Calculated properties

- NbCl₃Br [#12]: MACE-MPA-0+D3(BJ) (machine-learned potential) Hill-averaged shear modulus G_H 6.97 GPa, Hill Young's modulus E_H 17.66 GPa, Voigt-Reuss-Hill Poisson ratio ν_VRH 0.266
- TaIr3Si2 [P4/mmm]: MACE-MPA-0 (machine-learned potential) Hill-averaged shear modulus G_H 87.68 GPa, Hill Young's modulus E_H 240.8 GPa, elastic stiffness constant C11 453.1 GPa, elastic stiffness constant C12 239.5 GPa, elastic stiffness constant C13 245.7 GPa, elastic stiffness constant C33 477.9 GPa
- SiGeC2 [Pmn21]: PET-OMat-S (machine-learned potential) Hill-averaged shear modulus G_H 133.7 GPa, Hill Young's modulus E_H 319.1 GPa, SiC–GeC mixing energy (P42/mnm endmembers as reference) 17.60 meV per atom, Voigt-Reuss-Hill Poisson ratio ν_VRH 0.194, Vickers hardness predicted by an empirical model 20.19 GPa, isotropic aggregate V_P 8.968 km/s
- GeSe₂ (germanium diselenide) [#43]: GAM Hill-averaged shear modulus G_H 11.66 GPa, Hill Young's modulus E_H 28.63 GPa, Voigt-Reuss-Hill Poisson ratio ν_VRH 0.227, isotropic aggregate V_P 2.812 km/s, transverse elastic wave velocity in the polycrystal 1.671 km/s, θ_D from elastic constants 176.2 K [measured: GeSe2 (amorphous): shear modulus = 11 GPa, Young's modulus = 27.5 GPa]
- SrTiNiAs2 [I-4m2]: HSE06 Hill-averaged shear modulus G_H 29.41 GPa, Hill Young's modulus E_H 77.47 GPa, elastic stiffness constant C11 128.4 GPa, elastic stiffness constant C12 50.73 GPa, elastic stiffness constant C13 48.68 GPa, elastic stiffness constant C33 91.72 GPa
- InGaAl₂B₂P₆ [#1]: PET-OMat-S (machine-learned potential) Hill-averaged shear modulus G_H 56.50 GPa, Hill Young's modulus E_H 140.7 GPa, maximum phonon frequency at Γ (simulation cell) 693.3 1/cm, InAlBP₃–GaAlBP₃ mixing energy (Cm endmembers as reference) 7.230 meV per atom, Voigt-Reuss-Hill Poisson ratio ν_VRH 0.245, Vickers hardness predicted by an empirical model 8.532 GPa
- RhSeI [#11]: SevenNet-0+D3(BJ) (machine-learned potential) (remark: doubtful: it relaxed to a cell whose proportions differ from the given one's by over 8%) Hill-averaged shear modulus G_H 9.82 GPa, Hill Young's modulus E_H 25.46 GPa, Voigt-Reuss-Hill Poisson ratio ν_VRH 0.296
- NiBi₂F₈ [#12]: rVV10 (remark: not the ground state) Hill-averaged shear modulus G_H 21.85 GPa, Hill Young's modulus E_H 58.24 GPa, largest atomic spin magnetic moment 1.699 μB, Voigt-Reuss-Hill Poisson ratio ν_VRH 0.333
- Fe₅Si [#164]: MACE-MPA-0 (machine-learned potential) Hill-averaged shear modulus G_H 86.07 GPa, Hill Young's modulus E_H 224.4 GPa, elastic stiffness constant C11 340.5 GPa, elastic stiffness constant C12 139.3 GPa, elastic stiffness constant C13 103.2 GPa, elastic stiffness constant C33 343.9 GPa
- Y₂CuGa [#123]: MACE-MPA-0 (machine-learned potential) Hill-averaged shear modulus G_H 37.58 GPa, Hill Young's modulus E_H 95.93 GPa, elastic stiffness constant C11 111.6 GPa, elastic stiffness constant C12 51.19 GPa, elastic stiffness constant C13 52.66 GPa, elastic stiffness constant C33 107.6 GPa
- K2CdGeSe3S [Cm]: PET-OMat-S (machine-learned potential) Hill-averaged shear modulus G_H 10.13 GPa, Hill Young's modulus E_H 25.96 GPa, maximum phonon frequency at Γ (simulation cell) 338.9 1/cm, K₂CdGeSe₄–K₂CdGeS₄ mixing energy (I4̄2m endmembers as reference) 2.582 meV per atom, Voigt-Reuss-Hill Poisson ratio ν_VRH 0.281, isotropic aggregate V_P 2.924 km/s
- V₅Mo₃ [#123]: MACE-MPA-0 (machine-learned potential) Hill-averaged shear modulus G_H 52.29 GPa, Hill Young's modulus E_H 146.2 GPa, elastic stiffness constant C11 390.6 GPa, elastic stiffness constant C12 148.7 GPa, elastic stiffness constant C13 164.3 GPa, elastic stiffness constant C33 404.6 GPa
- Mg₄Hf₄CuAg₃Zn₄ [#215]: PET-OMat-S (machine-learned potential) Hill-averaged shear modulus G_H 41.86 GPa, Hill Young's modulus E_H 108.8 GPa, maximum phonon frequency at Γ (simulation cell) 258.0 1/cm, MgHfCuZn–MgHfAgZn mixing energy (F4̄3m endmembers as reference) 0.190 meV per atom, Voigt-Reuss-Hill Poisson ratio ν_VRH 0.299, isotropic aggregate V_P 4.150 km/s
- Rh3Sn [Fmmm]: PET-MAD-S 1.6 (machine-learned potential) Hill-averaged shear modulus G_H 82.35 GPa, Hill Young's modulus E_H 218.0 GPa, Voigt-Reuss-Hill Poisson ratio ν_VRH 0.324, isotropic aggregate V_P 5.162 km/s, transverse elastic wave velocity in the polycrystal 2.637 km/s, θ_D from elastic constants 356.8 K
- Fe₂CoPt₃ [#123]: EAM (force field) Hill-averaged shear modulus G_H 60.45 GPa, Hill Young's modulus E_H 166.1 GPa, elastic stiffness constant C11 327.9 GPa, elastic stiffness constant C12 150.3 GPa, elastic stiffness constant C13 199.4 GPa, elastic stiffness constant C33 237.9 GPa
- Ba₄MgIn [#123]: PET-MAD-S 1.6 (machine-learned potential) Hill-averaged shear modulus G_H 8.98 GPa, Hill Young's modulus E_H 21.90 GPa, elastic stiffness constant C11 26.06 GPa, elastic stiffness constant C12 8.06 GPa, elastic stiffness constant C13 9.03 GPa, elastic stiffness constant C33 15.61 GPa
- Cu₂HgGeTe₄ [#31]: PET-OMAD-S+D3(BJ) (machine-learned potential) Hill-averaged shear modulus G_H 19.53 GPa, Hill Young's modulus E_H 52.59 GPa, maximum phonon frequency at Γ (simulation cell) 228.6 1/cm, Voigt-Reuss-Hill Poisson ratio ν_VRH 0.346, isotropic aggregate V_P 3.450 km/s, transverse elastic wave velocity in the polycrystal 1.673 km/s
- Y₅CN₄ [#166]: PET-OMat-S (machine-learned potential) Hill-averaged shear modulus G_H 99.32 GPa, Hill Young's modulus E_H 242.7 GPa, elastic stiffness constant C11 273.6 GPa, elastic stiffness constant C12 87.99 GPa, elastic stiffness constant C13 74.32 GPa, elastic stiffness constant C33 287.6 GPa
- CaYAsS [R3m]: PBEsol Hill-averaged shear modulus G_H 45.68 GPa, Hill Young's modulus E_H 111.5 GPa, elastic stiffness constant C11 127.2 GPa, elastic stiffness constant C12 34.40 GPa, elastic stiffness constant C13 41.19 GPa, elastic stiffness constant C33 110.9 GPa
- Fe4Pd4Ni5 [I4/m]: PET-OMat-S (machine-learned potential) Hill-averaged shear modulus G_H 61.72 GPa, Hill Young's modulus E_H 165.1 GPa, elastic stiffness constant C11 234.6 GPa, elastic stiffness constant C12 128.2 GPa, elastic stiffness constant C13 149.3 GPa, elastic stiffness constant C33 201.2 GPa
- Ta₄Nb₅ [#139]: MACE-MPA-0 (machine-learned potential) Hill-averaged shear modulus G_H 16.74 GPa, Hill Young's modulus E_H 48.66 GPa, elastic stiffness constant C11 234.0 GPa, elastic stiffness constant C12 144.9 GPa, elastic stiffness constant C13 145.6 GPa, elastic stiffness constant C33 233.2 GPa
- Zr₃InC [#221]: SevenNet-l3i5 (machine-learned potential) Hill-averaged shear modulus G_H 61.90 GPa, Hill Young's modulus E_H 163.7 GPa, elastic stiffness constant C11 286.5 GPa, elastic stiffness constant C12 86.66 GPa, elastic stiffness constant C44 44.46 GPa, Voigt-Reuss-Hill Poisson ratio ν_VRH 0.322
- ThOHCl [#166]: MACE-MPA-0+D3(BJ) (machine-learned potential) Hill-averaged shear modulus G_H 32.58 GPa, Hill Young's modulus E_H 83.22 GPa, elastic stiffness constant C11 165.1 GPa, elastic stiffness constant C12 57.18 GPa, elastic stiffness constant C13 8.87 GPa, elastic stiffness constant C33 107.7 GPa
- Rb2NaRhCl6 [P-3m1]: PET-OMat-S (machine-learned potential) Hill-averaged shear modulus G_H 3.22 GPa, Hill Young's modulus E_H 8.52 GPa, elastic stiffness constant C11 20.02 GPa, elastic stiffness constant C12 6.07 GPa, elastic stiffness constant C13 1.00 GPa, elastic stiffness constant C33 17.51 GPa